{"formula": "InGa2Sb3", "sg": "Imm2", "case": "(100) surface, 4.4 Å film", "xc": "PET-MAD-S 1.6+D3(BJ) (machine-learned potential)", "surface energy γ [J/m²]": 0.5}
{"formula": "Hf2Ti2CN", "sg": "Cmmm", "xc": "SevenNet-l3i5 (machine-learned potential)", "ΔHf [eV per atom]": -1.0}
{"formula": "Mn3VAl2B4", "sg": "Cm", "xc": "r²SCAN", "average bond length from Mn to its 6 closest atoms [Å]": 2.158, "average bond length from V to its 6 closest atoms [Å]": 2.156}
{"formula": "P", "case": "Sb substituting for P in a sheet, 1 in 32", "xc": "LDA", "remark": "doubtful", "electron affinity [eV]": 4.7}
{"formula": "β-Si3N4", "xc": "PW91", "calculated smallest valence-to-conduction band gap at the same k-point [eV]": 4.534, "experiment": "Si3N4 (γ, spinel, Fd-3m): band gap = 5.05 eV (direct)"}
{"formula": "Si2GeSn", "sg": "P-6m2", "case": "Bi incorporated on the Sn sublattice, 1 in 8", "xc": "GGA-PBEsol", "DOS within ~0.4 eV of EF [states/eV per atom]": 0.175}
{"formula": "D023 HfAl3", "case": "Ta incorporated on the Hf sublattice, 1 in 10", "xc": "GGA-PBE", "DOS within ~0.4 eV of EF [states/eV per atom]": 0.285}
{"formula": "rock-salt NbC", "case": "(001) surface, 6.7 Å film", "xc": "LDA", "calculated energy band gap [eV]": 0.0, "experiment": "bulk NbC (NaCl type, Fm-3m): band gap = 0 eV (a metal, no gap)"}
{"formula": "CoB", "sg": "Pnma", "xc": "r²SCAN", "remark": "doubtful: it includes the strain energy of another functional's geometry", "ΔHf [eV per atom]": -0.3}
{"formula": "GaAl3", "sg": "P2_1/m", "case": "(100) surface, 6.6 Å film", "xc": "GGA-PBE", "mean NN distance [Å]": 2.835, "distance between the top and bottom atomic planes of the slab [Å]": 5.820, "shortest interatomic distance d_min [Å]": 2.818}
{"formula": "W2S3Se", "sg": "P3m1", "case": "neutral W-on-Se antisite, 24-atom cell", "xc": "GGA-PBE", "calculated E_gap (HOMO-LUMO) [eV]": 0.000}
{"formula": "L12 AuCu3", "sg": "Pm-3m", "case": "(111) surface, 6.4 Å film", "xc": "SevenNet-0 (machine-learned potential)", "surface energy γ [J/m²]": 1.1}
{"formula": "HfTaSe2Te2", "sg": "Pm", "case": "2D sheet, 2 layers", "xc": "rVV10", "remark": "doubtful", "work function φ [eV]": 4.8}
{"formula": "GeSiCSn", "sg": "P3m1", "case": "(11-20) surface, 7.4 Å film", "xc": "GGA-PBE", "calculated smallest valence-to-conduction band gap at the same k-point [eV]": 0.178}
{"formula": "SnSiS2Se2", "sg": "Pm", "case": "2D sheet, 2 layers", "xc": "HSE", "remark": "doubtful", "ionization potential (IP) [eV]": 6.0}
{"formula": "SbGaSe2Te", "case": "2D sheet", "xc": "LDA", "remark": "doubtful", "ionization potential (IP) [eV]": 4.6}